DFT results

Crystal	Space group	System	Method	Surface energy σ [J/m2]
orthorhombic tritantalum pentanitride	-	(1 0 0)-oriented surface	DFT (r2SCAN)	1.4
TiV$_2$N$_3$	P$\bar{3}$m1	(01$\bar{1}$3)-oriented surface	DFT (r2SCAN)	1.8